Simulation summary

Q: What does an independent-particle absorption spectrum (r2SCAN+rVV10, shifted to G0W0's gap) give for orthorhombic lithium indium telluride in Pmc21, no. 26 (gap: G0W0, wavelength: 589, thickness: 500)?
A: The computed offset of the absorption edge above Eg is 0.14 eV, the refractive index at 589 nm is 2.71 and the Δn(589 nm) is 0.030.

Task: estimate the G0W0 from r2SCAN result for LiAg2PO4 in Pmn21.
Answer: G0W0 onset of fast impact ionisation for electrons 9.5 eV, computed G₀W₀ bandgap Eg entering the impact ionisation rates 3.36 eV, onset energy of fast impact ionization for holes (G0W0) 6.1 eV and G0W0 quasiparticle lifetime of electrons 15 eV above the conduction band minimum 2.18 fs

Q: What does r2SCAN give for Mg2In3AlO8 in C2/m?
A: The ΔEf is -2.4 eV/atom.

Q: What does r2SCAN give for BeGa2O4 in I-42d?
A: The elastic shear modulus is 72 GPa and the E is 185 GPa.

Q: What does r2SCAN give for Ho3MgBi5 in P63/mcm (remark: 4f levels left out)?
A: The computed energy gap is 0.0 eV.

Q: What does optB86b-vdW give for orthorhombic Ba4ZnGaN4 in Cmmm, no. 65?
A: The calculated density is 5.58 g/cm³, the decomposition energy ΔEd (compound minus competing phases) is 43 meV per atom and the total DOS at the Fermi energy is 0.31 per eV per atom.

Q: What does PBEsol, with the gap widened to HSE06's give for hexagonal lanthanum oxide (carriers: electrons)?
A: The electronic part of the relative permittivity after widening the bandgap to that of HSE06 is 4.2 and the static relative permittivity εr with the bandgap opened to match HSE06 is 28.4.

Q: What does HSEsol give for monoclinic BaYHfN3 in C2/c, no. 15?
A: The net spin moment is 0.0 μ_B/atom.

Q: What does r2SCAN+U give for triclinic Nb3V5O20 in P1, no. 1 (remark: without LO-TO splitting)?
A: The highest optical phonon frequency at Γ is 1040 1/cm.

Task: estimate the SCAN result for cubic ScAgSn in F-43m, no. 216.
Answer: computed energy gap 0.0 eV

Task: estimate the HSE06 result for orthorhombic Be3WN4 in Pmn21, no. 31.
Answer: V/N 9 Å^3/atom

Task: estimate the r2SCAN result for the cubic Nb3MoC4(310) surface in Pm-3m, no. 221.
Answer: E_surf 1.9 J/m^2

Task: estimate the r2SCAN result for orthorhombic magnesium selenate in Imma, no. 74.
Answer: splitting between the top two valence bands at the VBM 0.24 eV, minimum energy spacing between the highest and second-highest valence bands near the band edge 0.13 eV and depth of the highest opposite-spin valence state below the valence band maximum 0.00 eV

Task: estimate the DD-r2SCANH with spin-orbit coupling result for tetragonal ZrTaSiBO8 in I-4m2, no. 119.
Answer: DD-r²SCANH direct–fundamental gap difference Eg,dir − Eg 0.15 eV

Q: What does r2SCAN+rVV10 give for rhombohedral Ba3CaCe4As8 in R-3m, no. 166?
A: The calculated density is 5.63 g/cm³, the decomposition energy ΔEd (compound minus competing phases) is 49 meV per atom and the atomization energy per atom is 4.64 eV/atom.

Q: What does r2SCAN give for orthorhombic CsBa5Ta3Nb3O18 in Pmm2, no. 25?
A: The reflectance contrast between polarisations at 633 nm is 5 points and the a* minus b* in the CIE L*a*b* colour space is 46.